Computed values

## hydroxylated m-ZrO2(-111), bridging OH coverage 4.5 nm⁻², tricarbonyl(trimethylenemethane)ruthenium adsorbed on a full inhibitor layer of aniline (bound by aniline + OH* → C6H6N* + H2O; 2.3 per nm²), less one molecule per cell,, A = 1.33 nm², P = 10 Pa
transition-state theory on rev-vdW-DF2//r2SCAN+rVV10 results
remark: not checked against measurements; with estimated vibrations
log10 of the equilibrium fractional coverage by the intact molecule, ignoring reactions (250 °C): -5.4